{"compound": "Rh2SnGe", "space_group": "P21/c", "method": "DFT (r2SCAN)", "magnetic moment per atom [Bohr magnetons per atom]": 0.00}
{"compound": "Y2Fe2Ga2C", "space_group": "C2/m", "method": "DFT (PBEsol)", "magnetic moment per atom [Bohr magnetons per atom]": 0.00}
{"compound": "Ag5 Pd6 Sb1", "space_group": "#47", "method": "DFT (r2SCAN)", "magnetic moment per atom [Bohr magnetons per atom]": 0.00}
{"compound": "Ho2 Ir3 Ru1", "space_group": "#194", "method": "DFT (r2SCAN)", "remark": "4f moments left out", "magnetic moment per atom [Bohr magnetons per atom]": 0.00}
{"compound": "Mg1 O8 Zn7", "space_group": "#156", "method": "DFT (r2SCAN)", "magnetic moment per atom [Bohr magnetons per atom]": 0.00}
{"compound": "TlNd3Te2", "space_group": "C2/m", "method": "DFT (r2SCAN)", "remark": "4f moments left out", "magnetic moment per atom [Bohr magnetons per atom]": 0.00}
{"compound": "1T-RhTe2", "space_group": "P-3m1", "method": "r2SCAN+D4", "magnetic moment per atom [Bohr magnetons per atom]": 0.00}
{"compound": "Al1 Mn6 Si1", "space_group": "#123", "method": "DFT (r2SCAN)", "magnetic moment per atom [Bohr magnetons per atom]": 0.38}